We ran r2SCAN on Sr3Ag8In3 (C2/m) and found that its V/N is 23.8 Å^3/atom. When Ba₃Cr₂NpO₉ (P3̄m1) is calculated with r2SCAN+U, the V/N is 13.6 Å^3/atom. We ran r2SCAN on MoGa4 (Im-3m) and found that its V/N is 19.9 Å^3/atom. We ran r2SCAN on La₄YS₅ (I4/m) and found that its V/N is 24.6 Å^3/atom.